We ran SCAN on zinc-blende CdTe in F-43m (+0.5% uniaxial strain along [001]) and found that its computed smallest direct gap is 1.002 eV. As measured, unstrained CdTe (F-43m) has a band gap of 1.45 eV (298 K). We ran GW (G0W0@LDA) on 2H-Si (+2.4% [0001] uniaxial strain) and found that its computed smallest direct gap is 1.824 eV. In experiments on unstrained Si (phase not stated), the smallest direct gap is 3.4 eV (4.2 K, at Γ point).